| compound | space group | theory | result |
|---|---|---|---|
| Ti₂CSi | Pmn2₁, No. 31 | PET-OMat-S (machine-learned potential) | shear modulus (Hill average) 90.17 GPa; Young's modulus (Hill average) 227.6 GPa; Poisson's ratio (Hill average) 0.262; longitudinal speed of sound in a polycrystal 7.804 km/s; transverse speed of sound in a polycrystal 4.431 km/s; elastic Debye temperature 635.8 K |
| ZrIn₂Ga | I4/mmm, No. 139 | PET-MAD-S 1.6 (machine-learned potential) | shear modulus (Hill average) 51.61 GPa; Young's modulus (Hill average) 127.9 GPa; elastic constant C11 145.6 GPa; elastic constant C12 76.90 GPa; elastic constant C13 41.80 GPa; elastic constant C33 131.8 GPa |